Compound; Space group; System; Method; Remark; Result; observed
CIn₂Y₆; Fm3̄m; -; r²SCAN+D3(BJ)-ATM+SOC; -; calculated band gap 0.00 eV; -
SrAl2O4; Ama2; N substituting for O (site 1 of 3), 12.5% N; DFT-r2SCAN; -; calculated gap between filled and empty levels 1.305 eV; -
CaZnAs; C2/m; -; HSE12s; -; "calculated smallest direct gap 1.182 eV; hole mass (harmonic mean over directions) 0.616 m_e"; -
IrPtSi₂Y; P4/nmm; -; DFT-r2SCAN; -; "lattice constant a 4.108 Å; lattice constant c 9.939 Å"; -
Co3Sn7; Im-3m; Ga substituting for Sn (7-fold site), 1 in 28; DFT-PBEsol; -; density of states within about 0.4 eV of the Fermi level 0.440 states/eV per atom; -
BrHIY; P3̄m1; -; MS0; doubtful: differences from other cells or methods may come from unequal k-meshes, smearings or other settings; mean electron effective mass 0.97 m_e; -
SbScSr; P4/nmm; neutral scandium-on-antimony antisite defect, 24-atom cell, chemical potentials of the pure elements; optB88-vdW; doubtful: it includes the strain energy of another functional's geometry; formation energy 3.93 eV; -
SrAlVO5; C2/c; neutral O vacancy (4-fold site), 32-atom cell; r²SCANh; doubtful; calculated widest gap near the Fermi level 1.716 eV; -
(001) CmAs surface; Fm3̄m; slab thickness = 8.7 Å; DFT (LDA); -; "density of states within about 0.2 eV of the Fermi level 0.178 states/eV per atom; spin polarisation near the Fermi level 27.55 %; largest spin moment on one atom 6.648 μB"; -
FeGaV; -; (110)-oriented film, approx. thickness 10 Å, Al instead of the outermost Ga; DFT-PBEsol; -; work function 4.76 eV; -
monoclinic aluminum orthoniobate; -; manganese dopant on an aluminum site, 1 in every 6 substituted; r²SCAN+rVV10; doubtful; calculated widest gap near the Fermi level 1.500 eV; -
In3Se4; C2/m; (110) surface, 7.6 Å film; r²SCAN+SOC; -; calculated band gap 0.00 eV; In3Se4 (phase not stated): optical gap 0.55 eV (approximate, self-doped n-type)
zircon gadolinium orthovanadate; -; yttrium dopant on a gadolinium site, 1 in every 6 substituted; N12; -; "calculated widest gap near the Fermi level 2.431 eV; calculated gap between filled and empty levels 2.431 eV"; -
Hf3Ge2; P4/mbm; (101) surface, 6.5 Å film; DFT-r2SCAN; -; "mean distance to the nearest neighbour 2.683 Å; distance between the film's outermost nuclei 5.663 Å; shortest distance between two atoms 2.559 Å"; -
HfN₂Zr₃; Cmmm; -; r²SCAN+SOC; -; density of states within about 0.4 eV of the Fermi level 0.438 states/eV per atom; -
Pd8GaTe2; P-1; -; DFT-HSE06; -; density of states within about 0.4 eV of the Fermi level 0.311 states/eV per atom; -